Computed values

Within DSH, a C dopant on an O site (4-fold site) in HP-clinoenstatite MgSiO<sub>3</sub> (with 8.33% carbon) is found to have a calculated widest band gap in the vicinity of the Fermi level of 5.545 eV, a calculated highest occupied to lowest unoccupied eigenvalue gap of 5.545 eV, a net spin magnetic moment per cell of 2 μ_B and a largest local magnetic moment (spin contribution) of 0.984 μ_B. Measurements on undoped MgSiO3 (enstatite, Pbca) find a band gap of 8.8 eV (300 K, normal-incidence specular reflectance).

Within HSE, tetragonal KNaCdSnS<sub>4</sub>(100) surface in I-4 (slab thickness = 10.5 Å) is found to have an ionization potential of 6.67 eV.

Within GGA-PBEsol, a neutral Y monovacancy in tetragonal Y<sub>2</sub>Pt<sub>2</sub>Bi in P4/mbm (30 atoms/cell) is found to have a density of states within about 0.4 eV of the Fermi energy of 0.450 states/eV per atom.

S substituting for B in Ni2B in I4/mcm (1 in 8) was studied in PBEsol+DMFT, where its maximum dynamically screened moment of a d shell in the paramagnetic state equals 0.070 μ_B and its instantaneous d-shell moment (maximum over sites) equals 1.033 μ_B.

tetragonal ordered In<sub>0.8</sub>Ga<sub>0.2</sub>As in I-4 was studied in r²SCAN, where its atomic volume equals 27.2 Å³/atom.

A (10-10)-oriented slab of MgLaPd<sub>2</sub>Ge<sub>2</sub> (thickness: approx. 8 Å, indexing: ordered cell, substitution: Ag for outermost Pd) was studied in HSE, where its calculated E<sub>gap</sub> equals 0.00 eV.

A neutral Si monovacancy in monoclinic Y<sub>6</sub>Si<sub>2</sub>PTe<sub>3</sub> in C2/m (36 atoms/cell) was studied in HISS, where its density of states within about 0.4 eV of the Fermi energy equals 0.266 states/eV per atom.

A neutral Nb monovacancy (next to 4 C and 2 N) in monoclinic Hf<sub>4</sub>Nb<sub>2</sub>C<sub>3</sub>N<sub>3</sub> in P2/m (24 atoms/cell) was studied in r²SCAN, where its average outward movement of the atoms coordinating the defect site equals 0.071 angstrom and its greatest distance moved by any host atom equals 0.095 angstrom.

orthorhombic Hf<sub>2</sub>O in Pnnm was studied in GGA-PBEsol, where its atomic volume equals 14.9 Å³/atom.

A neutral Te monovacancy in tetragonal In<sub>2</sub>AlTe<sub>4</sub> in I-42m (28 atoms/cell) was studied in r2SCAN+rVV10+SOC, where its density of states within about 0.4 eV of the Fermi energy equals 0.235 states/eV per atom.

Within r²SCAN, orthorhombic In<sub>5</sub>GaP<sub>5</sub>As in Pmm2 is found to have a length of lattice vector a of 4.141 angstrom, a b-axis lattice constant of 4.142 angstrom and a unit-cell edge length c of 17.63 angstrom.

Within HSE, a neutral Au-on-Tm antisite defect (Au_Tm) in Au1 Ni4 Tm1 in F4̄3m (24 atoms/cell) (remark: doubtful) is found to have a net spin magnetic moment per cell of 16.94 μ_B.

tetragonal TaRu<sub>5</sub>Si<sub>4</sub>(101) surface in P4/mmm (slab thickness = 5.7 Å) was studied in r²SCAN, where its average nearest-neighbor distance equals 2.422 angstrom, its slab thickness d between the centres of the outermost atoms equals 4.812 angstrom and its shortest nearest-neighbor distance equals 2.345 angstrom.

Within vdW-DF2, an I dopant on a Se site (5-fold site) in triclinic Pd<sub>3</sub>Se<sub>4</sub> in P-1 (1 out of 20) (remark: doubtful: it includes the strain energy of another functional's geometry) is found to have an energy of substitution of 0.28 eV.

the Ge2 Na1 O6 Sc1 (001) surface in C2/c (10.7 Å thick layer) was studied in GGA-PBEsol, where its CBM depth below vacuum equals 4.31 eV.

A S dopant on a P site in B8 AlP (1 out of 24) was studied in optB86b-vdW, where its density of states within about 0.4 eV of the Fermi energy equals 0.121 states/eV per atom.

SrCo2GeN in Cmcm was studied in r²SCAN, where its density of states within about 0.4 eV of the Fermi energy equals 0.531 states/eV per atom.

A Sn dopant on a Ga site in hexagonal MgPd<sub>2</sub>Ga in P6<sub>3</sub>/mmc (1 out of 8) was studied in HSE, where its density of states within about 0.4 eV of the Fermi energy equals 0.316 states/eV per atom.

monoclinic Cs<sub>2</sub>KNa<sub>3</sub>I<sub>6</sub> in Cm was studied in GGA-PBEsol, where its average electron effective mass equals 0.30 m_e.

A neutral H vacancy (site 1 of 2) in Rb2SiH5F in I4mm (36-atom cell) was studied in AM05, where its calculated widest band gap in the vicinity of the Fermi level equals 1.518 eV and its calculated highest occupied to lowest unoccupied eigenvalue gap equals 0.854 eV.

A Li dopant on a Mg site in tetragonal BaMg<sub>2</sub>Ge<sub>2</sub> in I4/mmm (1 out of 10) was studied in HSE, where its energy of substitution equals -0.05 eV.

A Zn dopant on a Ni site in tetragonal Nb<sub>2</sub>PtNi in P4/mmm (1 out of 8) was studied in r²SCAN, where its length of lattice vector a equals 3.893 angstrom, its unit-cell edge length c equals 4.028 angstrom, its doped-site bond distance d<sub>avg</sub>, averaged over the 12 nearest neighbours equals 2.814 angstrom and its per-atom volume change ΔV/V<sub>0</sub> equals 0.686 %.

tetragonal Ba<sub>2</sub>HfSe<sub>4</sub>(100) surface in I4/mmm (slab thickness = 7.7 Å) was studied in GGA-PBEsol, where its ionization potential equals 4.29 eV.

Within HSE, a Ge dopant on an As site in monoclinic HfZrAs<sub>2</sub>S<sub>2</sub> in C2 (1 out of 10) is found to have an energy of substitution of 1.16 eV.

Ta2W3Mo2 in C2/m was studied in HSE, where its density of states within about 0.4 eV of the Fermi energy equals 0.430 states/eV per atom.

A neutral Rh-on-Cu antisite (4-fold site) in Rh3Cu3S8 in R-3m (28-atom cell, from the pure elements) was studied in r²SCAN, where its energy of formation equals -0.23 eV.

orthorhombic CaPtSb in Pnma was studied in HSEsol, where its density of states within about 0.4 eV of the Fermi energy equals 0.309 states/eV per atom.

A neutral W-on-Cr antisite defect in orthorhombic WCrB in Immm (30 atoms/cell) was studied in r²SCAN, where its density of states within about 0.4 eV of the Fermi energy equals 0.469 states/eV per atom.

Within HSE, tetragonal ordered TiIn<sub>0.8</sub>Al<sub>0.2</sub>(101) surface in P4/mmm (slab thickness = 8.7 Å) is found to have a work function Φ of 3.57 eV.

The (11-20) surface of InBP2 in P3m1 (5.4 Å film) was studied in GGA-PBEsol, where its surface energy equals 0.22 J/m2.

The (11-20) surface of V3Mo2 in R-3m (4.2 Å film) was studied in r²SCAN, where its density of states within about 0.2 eV of the Fermi energy equals 1.528 states/eV per atom.

Within MS-PBEl, a neutral Zn-on-Mg antisite (12-fold site) in SrMg8Zn4 in C2/m (26-atom cell) (remark: doubtful) is found to have a density of states within about 0.4 eV of the Fermi energy of 0.373 states/eV per atom.